- monoclinic Sn<sub>2</sub>Pb<sub>3</sub>Nb<sub>3</sub>Ti<sub>6</sub>K (space group #12): r2SCAN+rVV10 bulk modulus 54 GPa
- Sr2ZnS3 (space group Pnma), (001) surface: HSE06, as a correction to r2SCAN (remark: from the mean of two faces 1.2 eV apart; about 0.6 eV less on a face of like energy) electron affinity by HSE06 2.21 eV, ionisation energy by HSE06 at the most stable face 5.59 eV
- Tl5Bi3O (space group I4/mcm): r2SCAN+rVV10 net magnetic moment 0.00 μB/atom
- monoclinic ordered Cs<sub>0.5</sub>Na<sub>0.5</sub>Sn<sub>0.5</sub>Si<sub>2.5</sub>As<sub>3</sub> (space group #11): r²SCAN density 3.56 g/cm³, cohesive energy 3.54 eV/atom
- cubic AuPd<sub>3</sub>N (space group #221): r²SCAN density 12.50 g/cm³, energy above competing phases 184 meV/atom, cohesive energy 3.97 eV/atom, states at Fermi level 0.68 per eV per atom
- Bi4AuTe3 (space group R-3m): r2SCAN+D4 formation energy -0.16 eV/atom
- monoclinic Zr<sub>4</sub>Bi<sub>4</sub>BaRb<sub>5</sub>CsO<sub>18</sub> (space group #10): r²SCAN volume 18.0 Å³/atom
- orthorhombic ordered K<sub>0.5</sub>Li<sub>0.5</sub>C (space group #59): r²SCAN bulk modulus 32 GPa
- La3CuSiS7 (space group P63): HSE net magnetic moment 0.00 μB/atom
- tetragonal Ru<sub>4</sub>SrRbAs<sub>4</sub> (space group #123): r²SCAN volume 21.4 Å³/atom
- orthorhombic GeSi<sub>2</sub>O<sub>6</sub> (space group #60), ion: Cu, by: interstitial, directions: 1: r2SCAN (on a learned potential's structures, which DFT didn't relax again where its forces were small, with any size correction from that potential's own relaxations) migration barrier for interstitial Cu along the easiest path 2.21 eV
- rhombohedral CuSbS<sub>3</sub> (space group #148): r2SCAN+rVV10 density 4.52 g/cm³, energy above competing phases 38 meV/atom, cohesive energy 3.48 eV/atom
- monoclinic ordered Mg<sub>0.75</sub>Zn<sub>0.25</sub>O (space group #12), lithium substituting for magnesium (Li<sub>Mg</sub>): r2SCAN, against HSE06's band edges dopant acceptor level above the valence-band top 0.39 eV, defect's deepest level, from the nearer band edge 0.39 eV
- hexagonal NiLaO<sub>3</sub> (space group #190): r²SCAN formation energy -2.44 eV/atom
- tetragonal Cu<sub>2</sub>SrO<sub>4</sub> (space group #88): r²SCAN electronic permittivity by r2SCAN 7.88
- monoclinic BeK<sub>2</sub>SiS<sub>4</sub> (space group #15): HSE theoretical least direct gap 3.73 eV
- orthorhombic CuNi<sub>2</sub>Ge<sub>3</sub> (space group #65): r²SCAN bulk modulus 133 GPa
- tetragonal Ba<sub>5</sub>Sb<sub>2</sub>O<sub>2</sub> (space group #123): r2SCAN+rVV10 shear modulus 17 GPa, Young's modulus 46 GPa
- monoclinic CdCuLiSiSe<sub>2</sub>S<sub>2</sub> (space group #5): r2SCAN+rVV10 volume 21.3 Å³/atom
- orthorhombic Y<sub>4</sub>C<sub>5</sub> (space group #55): r2SCAN+rVV10 density 4.81 g/cm³, energy above competing phases 3 meV/atom, cohesive energy 6.70 eV/atom, states at Fermi level 0.35 per eV per atom
- RaTaO3 (space group Pm-3m), (100) surface: r²SCAN work function 1.80 eV
- orthorhombic Ca<sub>4</sub>SiS<sub>2</sub> (space group #63), neutral vacant sulfur site (Va<sub>S</sub>): r²SCAN change of the net moment by a vacancy 0.00 μB
- rhombohedral ZnBi<sub>2</sub>F<sub>12</sub> (space group #148): r2SCAN+rVV10 volume 13.3 Å³/atom
- monoclinic ordered CuTe<sub>0.5</sub>S<sub>1.5</sub> (space group #9): r2SCAN+rVV10 theoretical band gap 0.83 eV
- rhombohedral Al<sub>8</sub>Fe<sub>9</sub>Y<sub>2</sub> (space group #166): r²SCAN largest atomic moment 2.39 μB, magnetisation 0.75 T, size of the spin polarisation at Fermi level 1 %, lead of parallel spins over the best other order 12 meV per magnetic atom
- cubic Cu<sub>3</sub>LiS<sub>2</sub> (space group #224): r²SCAN energy above competing phases 72 meV/atom
- CaBiMgO2(AsO4) (space group Pnma): r²SCAN density 5.21 g/cm³, energy above competing phases 7 meV/atom, cohesive energy 4.80 eV/atom
- tetragonal Ag<sub>8</sub>As (space group #139): r²SCAN formation energy 0.05 eV/atom
- triclinic Hg<sub>10</sub>GeTcTe<sub>4</sub>S<sub>8</sub> (space group #1): r2SCAN+rVV10 formation energy -0.09 eV/atom
- rhombohedral TlZr<sub>2</sub>ScC<sub>2</sub>S<sub>2</sub> (space group #166): r²SCAN formation energy -1.10 eV/atom
- Re7CN2 (space group P3m1): r²SCAN formation energy -0.08 eV/atom
- rhombohedral GaF<sub>3</sub>: r2SCAN+rVV10 density 4.73 g/cm³, energy above competing phases -1034 meV/atom, cohesive energy 4.37 eV/atom; vs experiment: density 4.47 g/cm³ (trigonal, heated in F2 at 630 C), cohesive energy 4.35 eV per atom (heats of formation)